Formula	Space group	Case	Method	Remark	Result
AlInZnO$_{4}$(10$\bar{1}$1)	No. 160	-	r2SCAN	may be polar	specific surface energy 1.2 J/m²
Sm$_{2}$Te$_{5}$	No. 63	-	r2SCAN+rVV10	-	B$_{0}$ 50 GPa
CaZrS$_{3}$O$_{12}$	No. 161	-	HSE06	-	formation energy from the elements -2.1 eV atom⁻¹
NiZnF$_{6}$	No. 148	-	HSE06	-	calculated minimum vertical gap between the valence and conduction bands 3.68 eV
NdMg5Ni	Cmcm	(132) surface, no spin	r2SCAN	-	specific surface energy 1.0 J/m²
CuUF6	R-3	-	r2SCAN+rVV10	-	max. atomic moment 1.15 μ_B; saturation magnetization 0.10 T; magnetic energy difference ΔE = E$_{other}$ − E$_{FM}$ (lowest-energy other order) 13 meV per magnetic atom
In$_{2}$HgCu$_{2}$S$_{5}$	No. 8	neutral point defect V$_\text{Cu}$, Cu-rich chemical potentials	r2SCAN	-	formation energy 0.7 eV
Ti16BN15	Im-3m	no spin	r2SCAN	-	mean atomic volume 10 Å³ per atom
ordered Hf$_{0.25}$Ti$_{0.75}$N	No. 65	-	LDA	-	B$_{0}$ 309 GPa
AlCuNi	No. 156	-	r2SCAN	-	mean atomic volume 12 Å³ per atom
ZrCaSb	No. 129	-	derived from r2SCAN, and from the RPA on the lowest face (on RPBE's orbitals, with r2SCAN's relaxation)	-	shear modulus × atomic spacing / surface energy (RPA) 19.8
AgSmO$_{2}$	No. 166	-	HSE06	4f levels left out	calculated minimum vertical gap between the valence and conduction bands 4.25 eV; bandgap calculated with spin–orbit coupling (SOC) 3.84 eV